{"compound": "Al2SbAs", "space_group": "P-4m2", "system": "Bi on Al's site, an ordered alloy", "method": "r2SCAN+rVV10 with HSE06 band edges", "remark": "such peaks were too low in GaN", "PL peak position for radiative electron capture by the +1 charge state [eV]": 0.60}